First-principles data

According to PBEsol on HSE06 geometries, a Be atom occupying a B lattice site complexed with a Si atom occupying a B lattice site in h-BN (at the measured lattice, charge +1, spin 1/2, about C1 symmetry, nucleus: N with 3 B at 1.43 to 1.46 Å, 2.44 Å from the atom with the most spin) has a ¹⁴N isotropic hyperfine coupling constant of 0.81 MHz, a ¹⁴N anisotropic hyperfine constant b (A∥ = a + 2b) of 2.26 MHz, a quadrupolar coupling constant C$_{Q}$ for nitrogen-14 of -0.66 MHz and a spin-up minus spin-down electron count in the atom's Voronoi cell of 0.045 electrons. At the HISS level, O vacancy near the amorphous ZrO$_{2}$/amorphous Al$_{2}$O$_{3}$ interface (interface 1, depth 0.1 Å into a-Al$_{2}$O$_{3}$, CN(Al) = 2, CN(Zr) = 1, Fermi energy at the a-ZrO$_{2}$ VBM, molecular O$_{2}$ as reference) (remark: one site in one model; includes a wider rearrangement of the stack; not converged with the cell's size; a lower structure may be missing; not checked against measurements) shows an E^f (q = +2) of -2.55 eV. According to optB88-vdW//rev-vdW-DF2, Al(iPr-amd)Cl$_{2}$* on Ni$_{2}$Al$_{3}$(10-11), Al termination (iPr-amd: N,N'-diisopropylacetamidinate) (remark: the same calculation in rev-vdW-DF2 missed its lab check on binding energies; some starts fell apart, so it may be short-lived) has a free energy of adsorption with harmonic vibrational contributions at 200 °C and 10 Pa of -0.25 eV, a free energy of adsorption with harmonic vibrational contributions at 300 °C and 10 Pa of 0.10 eV and a free energy of adsorption with harmonic vibrational contributions at 400 °C and 10 Pa of 0.44 eV. According to r2SCAN+rVV10, the reaction WCl5 → WCl4* + Cl* (dissociative adsorption) on Cu(100) clean surface (slab model with a 1.01 nm² lateral cell) has a ZPE(TS) − ZPE(adsorbed state) of -0.02 eV, a ZPE contribution to the saddle-point energy relative to the separated reactants of -0.01 eV, a zero-point vibrational contribution to ΔE$_{ads}$ in the pre-reaction state of 0.01 eV and a zero-point energy correction to the reaction energy from the separated reactants to the product of 0.00 eV. At the rev-vdW-DF2 level, HCl adsorbed on CsCl-type RuSi(110), Ru/Si termination, P precoverage 6.2 nm⁻² (slab area 0.97 × 10⁻¹⁴ cm² per cell) (remark: this method missed its lab check on clean surfaces; it binds differently on the clean surface) shows a weakening of adsorption relative to the clean surface (positive if weaker) of -0.02 eV. At the RPBE//rev-vdW-DF2 level, the N$_{2}$H$_{4}$* → NH$_{2}$NH* + H* step on ruthenium(0001) carrying 3.1 preadsorbed N,N'-dimethylacetamidinate (Me-amd) ligands per nm² (1.59 nm² cell, Me-amd: N,N'-dimethylacetamidinate) shows an activation barrier for the back reaction starting from separately adsorbed products of 1.55 eV. According to RPBE, Rh(111)-supported Pd4 cluster (lowest-energy structure found, unreacted with the surface) (remark: the same calculation in r2SCAN+rVV10 missed its lab check; a larger cell may hold a lower, longer shape; this method wrongly makes the bulk metal magnetic) has an excess energy per atom relative to the bulk metal of 0.18 eV. According to rev-vdW-DF2, CH2CH2OH adsorbed on Ir(111) precovered with 1.9 hfac per nm² (1.61 nm² cell, hfac: hexafluoroacetylacetonate) (remark: this method missed its lab check on clean surfaces) has a formation energy (gas-phase references: CH$_{4}$, H$_{2}$O, H$_{2}$) of 1.08 eV. According to ωB97M-V/SMD//B3LYP-D4, the aqueous cleavage of the Zn-O bond of Zn(OH)(H2O)2-OZn(OH)(H2O)2 (a cluster model of an oxide of In, Ga, Zn or Sn, such as IGZO or ITO) by two HF (3 further explicit waters, etchant at 1 mol/L, its parts already together, a path on which the metal first binds the new group) (remark: this method missed its lab check; includes the metal's uptake of water; the metal may hold too few waters; forms with a further bridge, which can be much lower, were left out) has an IM3 free energy (ΔG) measured from the separate reactants at 25 °C with a new group other than water attached to the metal before bond cleavage of -45.1 kJ/mol and a ΔG$_{PC}$ relative to isolated reactants (T = 25 °C) of -68.3 kJ/mol. According to r2SCAN, K migration by the vacancy mechanism in MoN (Pnma) (on Mo's site, paired with a vacancy of Mo, axes b < c < a) (remark: this method missed its lab check; the perfect host can distort, which makes this less sure; a structure wasn't relaxed in its final electronic state) has a Q at fixed vacancy concentration of 1.94 eV. According to PBEsol ΔSCF on HSE06 geometries, an O atom (bonded to 1 Al at 1.99 Å and 3 Ga at 2.02 to 2.06 Å; 2.6 Å from the defect's centre; 1.2 Å into the β-Ga2O3 from the interface) at an O vacancy (charge 0; 3.1 Å into the β-Ga2O3 from the interface) in a stack of amorphous Al$_{2}$O$_{3}$ on (-201) β-Ga$_{2}$O$_{3}$ (remark: atoms' shifts narrowly missed their lab check; one small model of the interface; the glass has partly ordered) has a shift in O 1s binding energy relative to the average O 1s line in pristine β-Ga$_{2}$O$_{3}$ of -0.01 eV, an initial-state part of the O 1s shift (relative to the mean line inside the β-Ga2O3 without the defect) of 0.20 eV and a final-state (screening) part of the O 1s shift (relative to the mean line inside the β-Ga2O3 without the defect) of -0.21 eV. At the r2SCAN level, a Ga atom (bonded to 5 O; 3.99 Å from the defect) at an O vacancy (charge 0; the missing O was bonded to 3 In and 1 Ga; nearest metals In at 1.7 Å, In at 2.0 Å, In at 2.4 Å, Ga at 2.4 Å and Ga at 3.4 Å) in amorphous indium gallium oxide with an atomic In:Ga ratio of 1:1 (remark: not checked against measurements; a learned potential made the glass; with the core hole its sign may differ) shows an initial-state contribution to the Ga 1s binding energy shift from the average over Ga atoms in the defect-free film of -0.29 eV and a Ga 1s binding energy shift in the initial-state approximation, relative to the same atom without the defect of 0.12 eV.